an O vacancy with added 2 F near the interface of amorphous HfO2 on amorphous In3GaZn2O8 (0.5 Å into the amorphous In3GaZn2O8 from interface 1) was studied in HSE06 (remark: one site in one model; a lower structure may be missing; not checked against measurements), where its binding energy of 2 F atoms relative to separate interstitials 5.4 Å into amorphous In3GaZn2O8 (positive if bound), Fermi level at the amorphous In3GaZn2O8 valence-band edge equals 4.96 eV and its binding energy relative to 2 separated F interstitials 5.4 Å deep in amorphous In3GaZn2O8 (positive for binding), with the Fermi level at the a-In3GaZn2O8 midgap equals 4.96 eV.